Simulation summary

r2SCAN+rVV10 run on CuPt-ordered In₀.₅Al₀.₅P finished: maximum eigenvalue of the hole effective-mass tensor = 1.64 mₑ, separation ΔE between the top valence band and the next lower band at the hole band edge = 0.00 eV, smallest vertical gap to the next band up among states near the conduction band edge = 0.53 eV, smallest energy separation to the next band among states near the valence band maximum = 0.00 eV
r²SCAN run on RbAuN₄ (No. 139) finished: crystal density = 3.44 g/cm^3, ΔE vs. competing phases = 119 meV atom⁻¹, cohesive energy (E_coh) = 3.92 eV atom⁻¹
PBEsol, quasi-harmonic to first order run on LiTb2CdPb2 (P3m1) finished: average linear thermal expansion coefficient at room temperature (PBEsol) = 15.9 10⁻⁶/K, PBEsol mean coefficient of linear thermal expansion (CLTE) between 300 and 1000 K = 16.4 10⁻⁶/K, GGA-PBEsol mean Grüneisen coefficient at room temperature = 1.63, PBEsol thermal pressure coefficient at room temperature = 2.68 MPa/K
PET-OMAD, Reuss's bound at 300 K (on a structure that the potential relaxed and DFT didn't) run on TcSiP (No. 8) finished: Reuss bulk modulus at room temperature from a machine-learning interatomic potential = 177 GPa
isotropic Eliashberg theory in PBEsol run on SrGaGe (P3m1) finished: isotropic Eliashberg Tc = 7.6 K
r2SCAN+rVV10 run on NaTl₃Se₄ (No. 124) finished: wavenumber of the softest optical phonon = 15 cm⁻¹, maximum phonon frequency ω_max at Γ (with NAC) = 201 cm⁻¹, frequency of Na vibrating in phase with its periodic images = 99 cm⁻¹
r²SCAN run on SrF (No. 129) finished: ρph(300 K) along the best-conducting direction (r2SCAN) = 4.97 μΩ cm, ratio of the largest to the smallest principal resistivity calculated with r2SCAN = 72.00, phonon-limited resistivity at 77 K from the Ziman formula (r2SCAN) = 1.24 μΩ cm, temperature coefficient of the phonon-limited resistivity at room temperature in r2SCAN = 0.361 % per K, Drude mean free time of electrons at room temperature from the r2SCAN functional = 64.2 fs, ħω_p (r²SCAN) = 3.21 eV
r2SCAN, of the electrons alone run on CsSnCl3 (R3m) finished: double refraction = 0.060, optical refractive index = 2.125
r2SCAN+rVV10 run on AgZn2InTe4 (I-42m) finished: electron density-of-states effective mass = 0.10 mₑ, electron effective mass in the lightest direction = 0.10 mₑ, maximum directional electron effective mass = 0.11 mₑ, splitting between the lowest and next conduction bands at the conduction band minimum = 1.29 eV, hole density-of-states effective mass = 1.08 mₑ, lowest hole effective mass in any crystal direction = 0.46 mₑ
HSE run on TlAgS (No. 62) finished: calculated Eg^dir = 1.43 eV
r2SCAN+rVV10 run on Sn₆SiO₈ (No. 216) finished: E_f = -1.72 eV atom⁻¹
r²SCAN run on elpasolite K₂LiAlF₆ finished: high-frequency relative permittivity = 2.03, wavenumber of the lowest optical phonon at the Γ point = 125 cm⁻¹, maximum phonon frequency ω_max at Γ (with NAC) = 653 cm⁻¹